First-principles data

When a surface N atom (bonded to 3 Si, and to B of the adsorbate; 0.1 Å below the adsorbate-free surface's top heavy atom) beside intact adsorbed BCl3 on adsorbate-free β-Si₃N₄(0001) (adsorbed at an areal density of 0.67/nm²) is calculated with r2SCAN ΔSCF on r2SCAN+rVV10 geometries (remark: its lab check passed, but had no case like this; the surface is metastable, as it has a lower form; at best metastable, as a reacted form is lower), the core-level N 1s binding energy (from the vacuum level of the adsorbate-free surface, calibrated to one measured line) is 404.76 eV, the core-level N 1s binding-energy shift (relative to the substrate's own line) is 2.12 eV, the initial-state part of the N 1s shift (relative to the substrate's own line) is 2.03 eV and the final-state (screening) part of the N 1s shift (relative to the substrate's own line) is 0.09 eV.

We ran PBEsol ΔSCF on r2SCAN+rVV10 geometries on an N atom (bonded to 2 C and Hf; one of 3 alike) of intact adsorbed Hf(NEtMe)4 on amorphous SiO₂ with 4.1 OH groups/nm² (adsorbed at an areal density of 0.69/nm²) (remark: its lab check passed, but had no case like this; one small patch, and a learned potential made the glass; the surface is metastable, as it has a lower form; at best metastable, as a reacted form is lower) and found that its core-level N 1s binding energy (from the vacuum level of the adsorbate-free surface, calibrated to one measured line) is 403.16 eV.